First-principles data

At the DFT (PBE) level, L12 Ni3Mn (space group Pm-3m) shows a density of states within about 0.2 eV of the Fermi energy of 1.023 states/eV per atom, a near-EF spin polarization of 5.68 % and a maximum spin magnetic moment on a single atom of 3.118 μ_B. In experiments on it, the ordered moment is 3.15 μB (for Mn, atomically ordered alloy, approximate value).

At the DFT (PBEsol) level, NaFe2S4 (space group P2/m, monoclinic) shows a density of states within about 0.2 eV of the Fermi energy of 0.782 states/eV per atom, a near-EF spin polarization of -97.31 % and a maximum spin magnetic moment on a single atom of 1.437 μ_B.